First-principles data

[RPBE//r²SCAN+rVV10] clean Si(001)-(2×1) terraces separated by rebonded SB steps, reaction BH3(g) → BH2* + H* (dissociative adsorption) at the two atoms of the upper terrace's last dimer (bare Si and bare Si), 4.73 nm² slab cell (remark: not checked against measurements; the steps were kept buckled, though a level form with spins is lower in some methods): adsorption energy before reaction (negative if bound) = -1.65 eV, reaction energy from separated reactants to product = -1.58 eV
[r²SCAN+rVV10] hydroxylated α-cristobalite SiO2(101) (4.9 OH/nm², single silanols), etch step (*O)3Ti(OH) + HCl(g) → (*O)3TiCl + H2O(g) (HCl replacing OH; Ti in place of the reacting Si atom), periodic slab with a lateral area of 1.63 nm² (remark: not checked against measurements): reactant adsorption energy (negative if bound) = -0.42 eV, relative energy of the separated products (separated reactants = 0) = -0.25 eV, ΔE_rxn from isolated reactants to adsorbed products (before desorption) = -0.88 eV, E_des of the gaseous product = 0.63 eV